Computed values

a-In–Ga–Zn–O with cation ratio In:Ga:Zn = 2:1:3, Zn atom (bonded to 4 O; 3.07 Å from the defect) at an O vacancy (charge 0; the missing O was bonded to 1 Ga and 2 Zn; nearest metals Ga at 1.4 Å, Zn at 1.5 Å, Zn at 2.1 Å, Zn at 3.1 Å and In at 3.5 Å) by DFT-r2SCAN (remark: such values missed their lab check; a learned potential made the glass) => nuclear quadrupole coupling constant C_Q of ⁶⁷Zn 30.6 MHz, EFG tensor asymmetry 0.62